Simulation summary

With PBEsol, we obtain for randomly placed interstitial B atoms in CuAl2 (I4/mcm) (2.9 per 100 lattice sites) (remark: the interstitials may not be on their most stable site) a shortest B–B distance of 3.46 angstrom, a smallest separation between any boron atom and its nearest copper neighbour of 2.12 angstrom, a smallest separation between any boron atom and its nearest aluminum neighbour of 2.07 angstrom, a shortest Cu–Cu distance of 2.36 angstrom, a smallest separation between any copper atom and its nearest aluminum neighbour of 2.39 angstrom and a shortest Al–Al distance of 2.54 angstrom.